Calculated properties

According to WC, cubic ScAuZnAl (F-43m) has a density of states within about 0.2 eV of the Fermi level of 0.301 states/eV per atom and a mean Fermi velocity of 7.987 10⁵ m/s. At the rev-vdW-DF2 level, orthorhombic Ti$_{2}$NbAl$_{3}$ (Cmmm) shows a density of states within about 0.2 eV of the Fermi level of 0.683 states/eV per atom. According to optB86b-vdW, monoclinic Sn$_{2}$TaSe$_{4}$Te$_{2}$ (C2/m) ((001) in-plane biaxial strain of +0.5%) has a density of states within about 0.2 eV of the Fermi level of 0.505 states/eV per atom. At the LDA (VWN) level, orthorhombic CuZn$_{2}$Ga (Pmm2) shows a density of states within about 0.2 eV of the Fermi level of 0.247 states/eV per atom and a mean Fermi velocity of 9.633 10⁵ m/s. At the hybrid DFT (HSE06) level, Sc4SiSe3 (I4/mmm) (+1% uniaxial strain along [100]) shows a density of states within about 0.2 eV of the Fermi level of 0.322 states/eV per atom, an energy relative to the unstrained cell of 1.236 meV/atom and a uniaxial stress, positive in tension of 1.912 GPa. According to SCAN, Y3CuIn2Al3 (P-62m) has a density of states within about 0.2 eV of the Fermi level of 0.439 states/eV per atom. According to hybrid DFT (HSE06), ZrPdP (P-62m) has a density of states within about 0.2 eV of the Fermi level of 0.566 states/eV per atom. According to r²SCAN+SOC, tetragonal Mn$_{3}$FeRh$_{2}$ (P4/mmm) has a density of states within about 0.2 eV of the Fermi level of 1.016 states/eV per atom, a largest spin moment on one atom of 3.748 μB and a largest orbital moment on one atom, in size of 0.047 μB. At the rMS-RPBEl level, tetragonal CaPbO$_{2}$S (P4mm) shows a density of states within about 0.2 eV of the Fermi level of 0.206 states/eV per atom. At the MS-B86bl level, Ta4ZnC2P (P-6m2) shows a density of states within about 0.2 eV of the Fermi level of 0.315 states/eV per atom. At the AM05 level, orthorhombic AuCu$_{2}$Sn (Amm2) shows a density of states within about 0.2 eV of the Fermi level of 0.265 states/eV per atom. At the DFT (r2SCAN) level, orthorhombic Cs$_{2}$Ni$_{4}$Se$_{3}$S (Amm2) shows a density of states within about 0.2 eV of the Fermi level of 0.993 states/eV per atom, a shear modulus (Hill average) of 16.55 GPa, a Young's modulus (Hill average) of 43.80 GPa, a Poisson's ratio (Hill average) of 0.323, a longitudinal speed of sound in a polycrystal of 3.325 km/s and a transverse speed of sound in a polycrystal of 1.700 km/s.